Computed values

At the r2SCAN-D4//PBE0-D3(BJ) level, the gas-phase reaction Hf(OiPr)4 → Hf(OiPr)3 + OiPr (remark: not checked against measurements) shows a bond dissociation energy at 298 K (as an enthalpy) of 471.3 kJ/mol.

At the r2SCAN-D4//PBE0-D3(BJ) level, the gas-phase reaction NiCl2(cod) → NiCl(cod) + Cl (cod: 1,5-cyclooctadiene) (remark: a ground state's spin is unsure) shows a bond dissociation energy at 298 K (as an enthalpy) of 253.0 kJ/mol.

At the ωB97M(2)//PBE0-D3(BJ) level, the gas-phase reaction HfF4(OH2) → HfF4 + H2O (remark: not checked against measurements) shows a bond dissociation energy at 298 K (as an enthalpy) of 73.2 kJ/mol.

At the ωB97M(2)//PBE0-D3(BJ) level, the gas-phase reaction NbF4 → NbF3 + F (remark: not checked against measurements; a ground state's spin is unsure) shows a bond dissociation energy at 298 K (as an enthalpy) of 552.4 kJ/mol.

At the CCSD(T)//PBE0-D3(BJ) level, the gas-phase reaction SbMe3 → SbMe2 + Me shows a bond dissociation energy at 298 K (as an enthalpy) of 248.5 kJ/mol.

According to ωB97M(2)//PBE0-D3(BJ), the gas-phase reaction GeF(OH)3 → GeF(OH)2 + OH (remark: not checked against measurements) has a bond dissociation energy at 298 K (as an enthalpy) of 440.4 kJ/mol.

At the CCSD(T)//PBE0-D3(BJ) level, the gas-phase reaction BMe2(Me-amd) → BMe(Me-amd) + Me (Me-amd: N,N'-dimethylacetamidinato) (remark: not checked against measurements) shows a bond dissociation energy at 298 K (as an enthalpy) of 337.2 kJ/mol.

At the CCSD(T)//PBE0-D3(BJ) level, the gas-phase reaction ZnEt2(NH2Me) → ZnEt2 + MeNH2 (remark: not checked against measurements) shows a bond dissociation energy at 298 K (as an enthalpy) of 44.8 kJ/mol.

At the ωB97M-V//PBE0-D3(BJ) level, the gas-phase reaction InCl2(OSiH3) → InCl2 + OSiH3 (remark: not checked against measurements) shows a bond dissociation energy at 298 K (as an enthalpy) of 355.8 kJ/mol, a Gibbs free energy of reaction at 298 K and 1 bar of 308 kJ/mol, a Gibbs free energy of reaction at 500 K and 1 bar of 273 kJ/mol and a Gibbs free energy of reaction at 700 K and 1 bar of 238 kJ/mol.

At the CCSD(T)//PBE0-D3(BJ) level, the gas-phase reaction ScCp2(SMe) → ScCp2 + SMe (remark: not checked against measurements) shows a bond dissociation energy at 298 K (as an enthalpy) of 359.3 kJ/mol.

At the CCSD(T)//PBE0-D3(BJ) level, the gas-phase reaction Rh(C5Me5)(CO)2 → Rh(C5Me5)(CO) + CO (remark: not checked against measurements; a ground state's spin is unsure) shows a bond dissociation energy at 298 K (as an enthalpy) of 221.9 kJ/mol.

According to ωB97M-V//PBE0-D3(BJ), the gas-phase reaction TiCl4(NH3) → TiCl4 + NH3 (remark: not checked against measurements) has a bond dissociation energy at 298 K (as an enthalpy) of 65.2 kJ/mol, a Gibbs free energy of reaction at 298 K and 1 bar of 24 kJ/mol, a Gibbs free energy of reaction at 500 K and 1 bar of -4 kJ/mol and a Gibbs free energy of reaction at 700 K and 1 bar of -31 kJ/mol.

At the PBE0-D3(BJ) level, the gas-phase reaction GeH2(NCMe) → GeH2 + MeCN (NCMe: acetonitrile) (remark: not checked against measurements) shows a bond dissociation energy at 298 K (as an enthalpy) of 75.2 kJ/mol and a reaction entropy at 298 K and 1 bar of 114 J/(mol K).

At the ωB97M-V//PBE0-D3(BJ) level, the gas-phase reaction GeHMe3 → GeMe3 + H shows a bond dissociation energy at 298 K (as an enthalpy) of 356.3 kJ/mol, a Gibbs free energy of reaction at 298 K and 1 bar of 320 kJ/mol, a Gibbs free energy of reaction at 500 K and 1 bar of 295 kJ/mol and a Gibbs free energy of reaction at 700 K and 1 bar of 270 kJ/mol.

According to ωB97M-V//PBE0-D3(BJ), the gas-phase reaction W(CO)5(NCMe) → W(CO)4(NCMe) + CO (NCMe: acetonitrile) (remark: this method missed its lab check) has a bond dissociation energy at 298 K (as an enthalpy) of 169.3 kJ/mol, a Gibbs free energy of reaction at 298 K and 1 bar of 116 kJ/mol, a Gibbs free energy of reaction at 500 K and 1 bar of 79 kJ/mol and a Gibbs free energy of reaction at 700 K and 1 bar of 41 kJ/mol.

At the r2SCAN-D4//PBE0-D3(BJ) level, the gas-phase reaction AlMe2(OSiMe3) → AlMe2 + OSiMe3 (remark: not checked against measurements) shows a bond dissociation energy at 298 K (as an enthalpy) of 541.6 kJ/mol.

According to ωB97M(2)//PBE0-D3(BJ), the gas-phase reaction NiCl2(SMe2) → NiCl2 + Me2S (remark: this method missed its lab check) has a bond dissociation energy at 298 K (as an enthalpy) of 111.8 kJ/mol.

According to ωB97M(2)//PBE0-D3(BJ), the gas-phase reaction PdCp(allyl) → Pd(allyl) + Cp (remark: not checked against measurements) has a bond dissociation energy at 298 K (as an enthalpy) of 349.5 kJ/mol.

According to r2SCAN-D4//PBE0-D3(BJ), the gas-phase reaction ScCp2(nPr) → ScCp2 + nPr (remark: not checked against measurements) has a bond dissociation energy at 298 K (as an enthalpy) of 238.2 kJ/mol.

According to r2SCAN-D4//PBE0-D3(BJ), the gas-phase reaction AsCl2(OtBu) → AsCl2 + OtBu (remark: not checked against measurements) has a bond dissociation energy at 298 K (as an enthalpy) of 284.7 kJ/mol.

At the ωB97M(2)//PBE0-D3(BJ) level, the gas-phase reaction Li(tfac) → Li + tfac (tfac: trifluoroacetylacetonato) (remark: not checked against measurements) shows a bond dissociation energy at 298 K (as an enthalpy) of 497.9 kJ/mol.

According to PBE0-D3(BJ), the gas-phase reaction WCl5(NH2Me) → WCl5 + MeNH2 (remark: this method missed its lab check; spin-orbit coupling is treated only roughly) has a bond dissociation energy at 298 K (as an enthalpy) of 128.7 kJ/mol and a reaction entropy at 298 K and 1 bar of 161 J/(mol K).

At the r2SCAN-D4//PBE0-D3(BJ) level, the gas-phase reaction NI → N + I (remark: not checked against measurements) shows a bond dissociation energy at 298 K (as an enthalpy) of 183.7 kJ/mol.

At the ωB97M(2)//PBE0-D3(BJ) level, the gas-phase reaction MoF5(NH2) → MoF5 + NH2 (remark: not checked against measurements) shows a bond dissociation energy at 298 K (as an enthalpy) of 225.6 kJ/mol.